Simulation summary

At the r²SCAN level, YScPdPt in Amm2, #38 shows a cell volume per atom of 20.4 A^3/atom.
At the r2SCAN+rVV10 level, FrBaPS<sub>4</sub> in Pnma, #62 shows a cell volume per atom of 28.8 A^3/atom.
At the r²SCAN level, ZrTi<sub>2</sub>Ru in P4/mmm, #123 shows a cell volume per atom of 17.1 A^3/atom.
According to r2SCAN+rVV10, ScPoAt in Pmmn has a cell volume per atom of 36.1 A^3/atom.